First-principles data

Calculations on neutral antisite vanadium on the Nb sublattice in TiNbV4 [F-43m, cubic] (supercell size: 24 atoms) with r2SCAN meta-GGA yield an average outward breathing displacement of the defect's nearest neighbours of -0.043 angstrom and a max. displacement of host atoms of 0.057 angstrom.
With r2SCAN meta-GGA, we obtain for a neutral V_Ge center (site 3 of 4) in ordered Sn0.5Si2.5Ge2C [P3m1, trigonal] (supercell size: 36 atoms) an average outward breathing displacement of the defect's nearest neighbours of -0.525 angstrom and a max. displacement of host atoms of 0.536 angstrom.
With r2SCAN meta-GGA, we obtain for a neutral V_Al center (site 1 of 9) in Pt4NiCuAl9 [Cm, monoclinic] (supercell size: 45 atoms) an average outward breathing displacement of the defect's nearest neighbours of -0.554 angstrom and a max. displacement of host atoms of 2.161 angstrom.
With r2SCAN meta-GGA, we obtain for a neutral V_Ga center (site 3 of 3) in Mg6Ga5Al [Immm, orthorhombic] (supercell size: 36 atoms) an average outward breathing displacement of the defect's nearest neighbours of 0.002 angstrom and a max. displacement of host atoms of 0.379 angstrom.